compound, space group, theory, remark, "E_mix (ref. Ag₂SiS₃ and Ag₂GeS₃, both P21/c) [meV atom⁻¹]"
ordered Ag₂Si₀.₇₅Ge₀.₂₅S₃, "P1, No. 1", PBEsol, doubtful: the cell and its end members may not have kept one structure, 0.594